Calculated properties

gaseous Pd(acac)2, name: bis(acetylacetonato)palladium / G0W0@ωB97X-D3(BJ)//ωB97X-D3(BJ) (remark: not checked against measurements) / binding energy of the occupied level numbered 31 from the HOMO, degenerate sets counted once 31.4 eV